{"compound": "CH6CaN2O10Re2", "space_group": "P-1", "method": "r2SCAN+rVV10 shifted to the HSE06 gap", "threshold energy for direct absorption of 1 per micrometer [eV]": 4.83, "calculated optical absorption onset relative to Eg [eV]": 0.04, "threshold energy for direct absorption of 10 per micrometer [eV]": 5.62, "direct-transition absorption coefficient α(589 nm) [per μm]": 0.00, "photovoltaic efficiency limit of a 0.5 μm film from direct optical transitions [%]": 0.0}
{"compound": "Cr1 Hf1 O6 Ti1", "space_group": "P42nm, #102", "method": "r2SCAN+U", "chromium 3d occupation number per atom": 3.9, "occupied Cr 3d band center relative to the valence band maximum [eV]": -3.13, "hafnium 5d occupation number per atom": 1.6, "occupied Hf 5d band center relative to the valence band maximum [eV]": -3.90, "titanium 3d occupation number per atom": 1.8, "occupied Ti 3d band center relative to the valence band maximum [eV]": -3.75}